First-principles data

transition-state theory on RPBE with r2SCAN+rVV10's prefactor predicts that a single Ag adatom on Mo(110) with both in-plane lattice constants reduced by 1.5% (remark: not checked against measurements; only a scale, as the barrier is under 3 kT) has a surface-diffusion hop rate per path, lowest-barrier direction, 250 °C of 3.6e+10 s⁻¹ and a surface-diffusion hop rate per path, lowest-barrier direction, 400 °C of 7.1e+10 s⁻¹.
transition-state theory on r2SCAN+rVV10 gives a lone F ad-atom on Mg(0001) (remark: this method missed its lab check on barriers) a surface-diffusion hop rate per path, lowest-barrier direction, 25 °C of 4.6e+07 s⁻¹, a surface-diffusion hop rate per path, lowest-barrier direction, 100 °C of 4.5e+08 s⁻¹, a surface-diffusion hop rate per path, lowest-barrier direction, 250 °C of 6.2e+09 s⁻¹ and a surface-diffusion hop rate per path, lowest-barrier direction, 400 °C of 2.6e+10 s⁻¹.
transition-state theory on RPBE with r2SCAN+rVV10's prefactor predicts that a lone Ni ad-atom on Au(100) (remark: the same calculation in r2SCAN+rVV10 missed its lab check on barriers) has a surface-diffusion hop rate per path, lowest-barrier direction, 25 °C of 0.00060 s⁻¹, a surface-diffusion hop rate per path, lowest-barrier direction, 100 °C of 0.94 s⁻¹, a surface-diffusion hop rate per path, lowest-barrier direction, 250 °C of 4100 s⁻¹ and a surface-diffusion hop rate per path, lowest-barrier direction, 400 °C of 420000 s⁻¹.
transition-state theory on r2SCAN+rVV10 gives a single adsorbed Nb atom on θ-TaN(0001) bearing a full NH layer at the next N positions (remark: this method missed its lab check on barriers; the adatom is metastable, as it's lower once it enters or rearranges the surface; it has partly or wholly broken a bond of the surface; the program warned about an electronic state; the slab's magnetism may be an artefact; an idealized termination; the prefactor is assumed, and may be tenfold off) a surface-diffusion hop rate per path, lowest-barrier direction, 25 °C of 8.3e-23 s⁻¹, a surface-diffusion hop rate per path, lowest-barrier direction, 100 °C of 1.1e-15 s⁻¹, a surface-diffusion hop rate per path, lowest-barrier direction, 250 °C of 1.5e-07 s⁻¹ and a surface-diffusion hop rate per path, lowest-barrier direction, 400 °C of 0.0050 s⁻¹.
transition-state theory on r2SCAN+rVV10 gives Co/Zn(2 ML)/Cu(111) (single adatom, pseudomorphic film) (remark: not checked against measurements; the added element's arrangement is assumed; only a scale, as the barrier is under 3 kT) a surface-diffusion hop rate per path, lowest-barrier direction, 25 °C of 5.1e+11 s⁻¹, a surface-diffusion hop rate per path, lowest-barrier direction, 100 °C of 6.8e+11 s⁻¹, a surface-diffusion hop rate per path, lowest-barrier direction, 250 °C of 9.6e+11 s⁻¹ and a surface-diffusion hop rate per path, lowest-barrier direction, 400 °C of 1.2e+12 s⁻¹.
transition-state theory on rev-vdW-DF2 with r2SCAN+rVV10's prefactor gives a single Sn adatom on bare InAs(110) (remark: the same calculation in r2SCAN+rVV10 missed its lab check on barriers; the adatom is metastable, as it's lower once it enters or rearranges the surface) a surface-diffusion hop rate per path, lowest-barrier direction, 25 °C of 410000 s⁻¹, a surface-diffusion hop rate per path, lowest-barrier direction, 100 °C of 8.9e+06 s⁻¹, a surface-diffusion hop rate per path, lowest-barrier direction, 250 °C of 2.9e+08 s⁻¹ and a surface-diffusion hop rate per path, lowest-barrier direction, 400 °C of 2e+09 s⁻¹.
transition-state theory on RPBE predicts that a lone Ge ad-atom on Ni(111) (remark: the same calculation in r2SCAN+rVV10 missed its lab check on barriers) has a surface-diffusion hop rate per path, lowest-barrier direction, 25 °C of 6.1e+10 s⁻¹.
transition-state theory on r2SCAN+rVV10 predicts that a lone Os ad-atom on W(110) (remark: this method missed its lab check on barriers) has a surface-diffusion hop rate per path, lowest-barrier direction, 25 °C of 2.6e-06 s⁻¹, a surface-diffusion hop rate per path, lowest-barrier direction, 100 °C of 0.0093 s⁻¹, a surface-diffusion hop rate per path, lowest-barrier direction, 250 °C of 110 s⁻¹ and a surface-diffusion hop rate per path, lowest-barrier direction, 400 °C of 19000 s⁻¹.
transition-state theory on rev-vdW-DF2 with r2SCAN+rVV10's prefactor gives a single In adatom on monolayer WSe₂ (remark: the same calculation in r2SCAN+rVV10 missed its lab check on barriers; only a scale, as the barrier is under 3 kT) a surface-diffusion hop rate per path, lowest-barrier direction, 100 °C of 7.1e+10 s⁻¹, a surface-diffusion hop rate per path, lowest-barrier direction, 250 °C of 1.5e+11 s⁻¹ and a surface-diffusion hop rate per path, lowest-barrier direction, 400 °C of 2.3e+11 s⁻¹.
transition-state theory on PBEsol with r2SCAN+rVV10's prefactor gives a single W adatom on Ag(111) with both in-plane lattice constants reduced by 3% (remark: not checked against measurements; only a scale, as the barrier is under 3 kT) a surface-diffusion hop rate per path, lowest-barrier direction, 25 °C of 4.1e+11 s⁻¹, a surface-diffusion hop rate per path, lowest-barrier direction, 100 °C of 4.9e+11 s⁻¹, a surface-diffusion hop rate per path, lowest-barrier direction, 250 °C of 6e+11 s⁻¹ and a surface-diffusion hop rate per path, lowest-barrier direction, 400 °C of 6.7e+11 s⁻¹.
transition-state theory on RPBE with r2SCAN+rVV10's prefactor predicts that a single yttrium adatom on a bare TiN(100) surface (remark: the same calculation in r2SCAN+rVV10 missed its lab check on barriers; the program warned about an electronic state; only a scale, as the barrier is under 3 kT) has a surface-diffusion hop rate per path, lowest-barrier direction, 250 °C of 1.1e+11 s⁻¹ and a surface-diffusion hop rate per path, lowest-barrier direction, 400 °C of 1.9e+11 s⁻¹.
transition-state theory on PBEsol with r2SCAN+rVV10's prefactor predicts that a single Pd adatom on monolayer 1T-PtS2 (remark: the same calculation in r2SCAN+rVV10 missed its lab check on barriers) has a surface-diffusion hop rate per path, lowest-barrier direction, 25 °C of 1.4e+10 s⁻¹ and a surface-diffusion hop rate per path, lowest-barrier direction, 100 °C of 3.3e+10 s⁻¹.
transition-state theory on r2SCAN+rVV10 gives a single Cu adatom on a 1-ML pseudomorphic Cu film on Pt(111) (remark: not checked against measurements; the program warned about an electronic state; the added element's arrangement is assumed; only a scale, as the barrier is under 3 kT) a surface-diffusion hop rate per path, lowest-barrier direction, 25 °C of 3.2e+11 s⁻¹, a surface-diffusion hop rate per path, lowest-barrier direction, 100 °C of 4.8e+11 s⁻¹, a surface-diffusion hop rate per path, lowest-barrier direction, 250 °C of 7.7e+11 s⁻¹ and a surface-diffusion hop rate per path, lowest-barrier direction, 400 °C of 1e+12 s⁻¹.
transition-state theory on r2SCAN+rVV10 with RPBE's prefactor gives a lone Nb ad-atom on Fe(100) (remark: this method missed its lab check on barriers; functionals disagree on its spin) a surface-diffusion hop rate per path, lowest-barrier direction, 25 °C of 2500 s⁻¹, a surface-diffusion hop rate per path, lowest-barrier direction, 100 °C of 150000 s⁻¹, a surface-diffusion hop rate per path, lowest-barrier direction, 250 °C of 1.5e+07 s⁻¹ and a surface-diffusion hop rate per path, lowest-barrier direction, 400 °C of 2e+08 s⁻¹.
transition-state theory on RPBE with PBEsol's prefactor gives a single Au adatom on Rh(111) with both in-plane lattice constants reduced by 1.5% (remark: not checked against measurements; only a scale, as the barrier is under 3 kT) a surface-diffusion hop rate per path, lowest-barrier direction, 250 °C of 1.2e+11 s⁻¹ and a surface-diffusion hop rate per path, lowest-barrier direction, 400 °C of 2e+11 s⁻¹.
transition-state theory on rev-vdW-DF2 predicts that a single Ir adatom on monolayer MoTe₂ (remark: the same calculation in r2SCAN+rVV10 missed its lab check on barriers; the prefactor is assumed, and may be tenfold off) has a surface-diffusion hop rate per path, lowest-barrier direction, 25 °C of 2.3e-06 s⁻¹, a surface-diffusion hop rate per path, lowest-barrier direction, 100 °C of 0.015 s⁻¹, a surface-diffusion hop rate per path, lowest-barrier direction, 250 °C of 340 s⁻¹ and a surface-diffusion hop rate per path, lowest-barrier direction, 400 °C of 97000 s⁻¹.
transition-state theory on PBEsol with r2SCAN+rVV10's prefactor gives a single Ge atom adsorbed on monolayer 1T-SnS₂ (remark: the same calculation in r2SCAN+rVV10 missed its lab check on barriers) a surface-diffusion hop rate per path, lowest-barrier direction, 25 °C of 750000 s⁻¹, a surface-diffusion hop rate per path, lowest-barrier direction, 100 °C of 1.7e+07 s⁻¹, a surface-diffusion hop rate per path, lowest-barrier direction, 250 °C of 5.7e+08 s⁻¹ and a surface-diffusion hop rate per path, lowest-barrier direction, 400 °C of 4.1e+09 s⁻¹.
transition-state theory on PBEsol with r2SCAN+rVV10's prefactor gives a single Rh atom adsorbed on monolayer 1T-ZrS₂ (remark: the same calculation in r2SCAN+rVV10 missed its lab check on barriers) a surface-diffusion hop rate per path, lowest-barrier direction, 25 °C of 1.3e-06 s⁻¹, a surface-diffusion hop rate per path, lowest-barrier direction, 100 °C of 0.0070 s⁻¹, a surface-diffusion hop rate per path, lowest-barrier direction, 250 °C of 120 s⁻¹ and a surface-diffusion hop rate per path, lowest-barrier direction, 400 °C of 27000 s⁻¹.
transition-state theory on RPBE with PBEsol's prefactor predicts that Cu/Ni(2 ML)/Ru(0001) (single adatom, pseudomorphic film) (remark: not checked against measurements; the adatom is metastable, as it's lower once it enters or rearranges the surface; it's partly embedded in the top layer; the added element's arrangement is assumed; only a scale, as the barrier is under 3 kT) has a surface-diffusion hop rate per path, lowest-barrier direction, 100 °C of 3e+11 s⁻¹, a surface-diffusion hop rate per path, lowest-barrier direction, 250 °C of 6.5e+11 s⁻¹ and a surface-diffusion hop rate per path, lowest-barrier direction, 400 °C of 1e+12 s⁻¹.
transition-state theory on rev-vdW-DF2 predicts that a single Ru atom adsorbed on monolayer 1T-HfSe₂ (remark: the same calculation in r2SCAN+rVV10 missed its lab check on barriers; assumes that the spin changes freely along the path; the prefactor is assumed, and may be tenfold off) has a surface-diffusion hop rate per path, lowest-barrier direction, 25 °C of 1500 s⁻¹, a surface-diffusion hop rate per path, lowest-barrier direction, 100 °C of 160000 s⁻¹, a surface-diffusion hop rate per path, lowest-barrier direction, 250 °C of 3.6e+07 s⁻¹ and a surface-diffusion hop rate per path, lowest-barrier direction, 400 °C of 7.7e+08 s⁻¹.
transition-state theory on r2SCAN+rVV10 predicts that a lone C ad-atom on Ir(100) (remark: this method missed its lab check on barriers) has a surface-diffusion hop rate per path, lowest-barrier direction, 25 °C of 9e-06 s⁻¹, a surface-diffusion hop rate per path, lowest-barrier direction, 100 °C of 0.036 s⁻¹, a surface-diffusion hop rate per path, lowest-barrier direction, 250 °C of 450 s⁻¹ and a surface-diffusion hop rate per path, lowest-barrier direction, 400 °C of 82000 s⁻¹.
transition-state theory on RPBE with PBEsol's prefactor predicts that a single H adatom on Pd(100) (remark: the same calculation in r2SCAN+rVV10 missed its lab check on barriers; the saddle is unconfirmed; the slab's magnetism may be an artefact; only a scale, as the barrier is under 3 kT) has a surface-diffusion hop rate per path, lowest-barrier direction, 25 °C of 7e+10 s⁻¹, a surface-diffusion hop rate per path, lowest-barrier direction, 100 °C of 1.5e+11 s⁻¹, a surface-diffusion hop rate per path, lowest-barrier direction, 250 °C of 3.5e+11 s⁻¹ and a surface-diffusion hop rate per path, lowest-barrier direction, 400 °C of 5.2e+11 s⁻¹.
transition-state theory on PBEsol with r2SCAN+rVV10's prefactor predicts that a single In adatom on clean Ge(100)-p(2×2) with buckled dimers (remark: the same calculation in r2SCAN+rVV10 missed its lab check on barriers; the search for paths was incomplete; the prefactor is assumed, and may be tenfold off) has a surface-diffusion hop rate per path, lowest-barrier direction, 25 °C of 3.9e+09 s⁻¹, a surface-diffusion hop rate per path, lowest-barrier direction, 100 °C of 1.4e+10 s⁻¹ and a surface-diffusion hop rate per path, lowest-barrier direction, 250 °C of 6.2e+10 s⁻¹.
transition-state theory on RPBE with r2SCAN+rVV10's prefactor gives a single H adatom on bare CoSi2(111), ending in a Si-Co-Si trilayer (remark: the same calculation in r2SCAN+rVV10 missed its lab check on barriers) a surface-diffusion hop rate per path, lowest-barrier direction, 25 °C of 18000 s⁻¹, a surface-diffusion hop rate per path, lowest-barrier direction, 100 °C of 1.2e+06 s⁻¹, a surface-diffusion hop rate per path, lowest-barrier direction, 250 °C of 1.4e+08 s⁻¹ and a surface-diffusion hop rate per path, lowest-barrier direction, 400 °C of 1.9e+09 s⁻¹.